Simulation summary

Q: What does r2SCAN+rVV10 shifted to the HSE06 gap give for HgC12N6H8Br2 (No. 2)?
A: The n_∞ is 1.92, the ion-clamped dielectric constant is 3.69, the real part of the complex refractive index at 589 nm is 2.01, the long-wavelength birefringence is 0.392, the double refraction for 589 nm light is 0.450 and the direct absorption edge (α = 1 μm⁻¹) is 2.58 eV.

Task: estimate the r2SCAN+rVV10 shifted to the HSE06 gap result for Ag8SiTe6 (No. 31).
Answer: calculated absorption onset relative to the band gap 0.08 eV, direct absorption edge (α = 10 μm⁻¹) 2.27 eV, α_dir(589 nm) 6.6 per μm and ideal PCE at 0.5 μm absorber thickness (direct transitions only) 29.6 %

Q: What does DFT-r2SCAN give for CuSnO(AsO4) (No. 15)?
A: The average volume of copper atoms by Bader partitioning is 13.8 Å³, the average volume of tin atoms by Bader partitioning is 9.9 Å³, the average volume of arsenic atoms by Bader partitioning is 8.3 Å³ and the average volume of oxygen atoms by Bader partitioning is 14.7 Å³.

Task: estimate the DFT-r2SCAN result for intermetallic Fe3Co (No. 65).
Answer: CIELAB lightness L* 78, a* value 1, b* value 2 and CIELAB chroma C* 2